We ran r²SCAN+D3(BJ) on a sheet of TiS2I2 (space group C2/m) (2 layers) and found that its calculated band gap is 1.0 eV.
When a (110) slab of InNiGe (space group F-43m) (6.3 Å film) is calculated with HSE06, the calculated band gap is 0.0 eV.
We ran WC on a (101) slab of V3Rh2 (space group I4/mmm) (8.6 Å film) and found that its calculated band gap is 0.0 eV.
When a (100) slab of LaRhPdGa2 (space group P4/nmm) (4.3 Å film) is calculated with r²SCAN+SOC, the calculated band gap is 0.0 eV.